Simulation summary

Task: estimate the rVV10 result for RbHgInBr6 [P312] (remark: doubtful: it includes the strain energy of another functional's geometry).
Answer: formation energy -1.13 eV/atom

Q: What does HSE06 hybrid DFT give for CaHfNbIr2 [I-4m2] (remark: doubtful: it includes the strain energy of another functional's geometry)?
A: The formation energy is -0.69 eV/atom.

Task: estimate the PET-MAD-S 1.6 (machine-learned potential) result for AlInGa4PAs5 [Pmm2].
Answer: formation energy -0.46 eV/atom

Task: estimate the SCAN+rVV10 result for Fe6Co4NiPd [C2/m] (remark: doubtful: it includes the strain energy of another functional's geometry).
Answer: formation energy -0.13 eV/atom